Simulation summary

Within LC-ωPBE, Bi2CdS4 (space group C2/m) (geometry from r2SCAN plus rVV10 nonlocal correlation) is found to have a theoretical Eg^dir of 6.40 eV.
In experiments on CuI (F-43m), the band gap is 2.95 eV (298 K). marshite (CuI) (geometry from r2SCAN plus rVV10 nonlocal correlation) was studied in LC-ωPBE, where its theoretical Eg^dir equals 7.38 eV.